Calculated properties

## a-InGaZnO4 (cooling rate 270 K/ps), O atom (bonded to 1 In and 2 Ga; 3.10 Å from the defect) at an O vacancy (charge +2; the missing O was bonded to 1 In and 2 Ga; nearest metals Ga at 1.6 Å, Ga at 2.1 Å, In at 2.3 Å, In at 3.3 Å and Zn at 3.6 Å)
HSE06 on r2SCAN geometries results
remark: such values missed their lab check; a learned potential made the glass; includes a lasting rearrangement of the glass
quadrupole coupling C_Q of ¹⁷O: 5.90 MHz